First-principles data

With DFT (r2SCAN), we obtain for a (10-11)-oriented film of CaZn2Sb2 (about 14 Å thick, with Cd for the outermost Zn) an ionization energy of 4.10 eV.
Calculations on Nb3TaAl8 [Cm] with DFT-PBE yield a D(E) averaged from about 0.4 eV below to about 0.4 eV above E_F of 0.426 states/eV per atom.
Calculations on a two-dimensional (2D) nanosheet of Mo2S3Te with hybrid DFT (HSE06) yield a calculated energy gap of 1.92 eV.
Calculations on the (010) face of CoFe [P21/m] (4.0 Å film) with DFT-PBEsol yield a magnetic moment per atom of 2.30 μB/atom.
With DFT-PBEsol, we obtain for Si substituting for Al (site 3 of 5) in Al5P2As3 [R3m] (1 in 15) (remark: doubtful: it relaxed to a cell whose proportions differ from the given one's by over 8%) a substitutional energy of 1.61 eV.
With DFT-PBE, we obtain for Na2Bi2S3Te [Cm] an atomic volume of 26.7 Å3/atom.
Calculations on a Pb_Sn center (site 2 of 5) in NaSn2 [C2/m] (1 in 16) with DFT-PBEsol (remark: doubtful) yield a D(E) averaged from about 0.4 eV below to about 0.4 eV above E_F of 0.198 states/eV per atom.
With SevenNet-l3i5 (machine-learned potential), we obtain for a V_Zr (q = 0) center (8-fold site) in Zr3TiO8 [I-42m] (24-atom cell, from the pure elements) a formation enthalpy of 15.49 eV.
Calculations on SrPbHfTiO6 [I-4] with mBJ (remark: doubtful) yield an electron band mass of 1.12 m_0.
Calculations on a Ta_Nb (q = 0) center in TaNb2Ru9 [P4/mmm] (24-atom cell, from the pure elements) with PET-OMat-S (machine-learned potential) yield a formation enthalpy of -0.29 eV.
With DFT (r2SCAN), we obtain for the (10-10) face of AuInO2 [R-3m] (5.7 Å film) a nearest-neighbor distance averaged over all atoms of 2.021 Å, a distance between the top and bottom atomic planes of the slab of 5.292 Å and a shortest nearest-neighbor distance of 1.915 Å.
With HSE06@PBE, we obtain for the (11-20) face of Al2CTe [R3m] (5.5 Å film) a calculated direct band gap of 0.934 eV.
Calculations on a P_B (q = 0) center (site 1 of 4) in B6N5P [R3] (48-atom cell) with DFT (r2SCAN) yield an average outward displacement of the defect's nearest neighbors of 0.255 Å and a largest displacement of a host atom of 0.276 Å.
With PBE+D3(BJ), we obtain for a two-dimensional (2D) nanosheet of SnPtS4 [C2/m] (2 layers) an E_vac − E_CBM of 5.03 eV.
With DFT-PBE, we obtain for the (11-20) face of Cd2SSe [R-3m] (5.9 Å film) a nearest-neighbor distance averaged over all atoms of 2.736 Å, a distance between the top and bottom atomic planes of the slab of 4.041 Å and a shortest nearest-neighbor distance of 2.691 Å.
Calculations on the (101) face of phi-AgIn2 [I4/mcm] (11.2 Å film) with DFT-PBE yield a work function φ of 4.05 eV.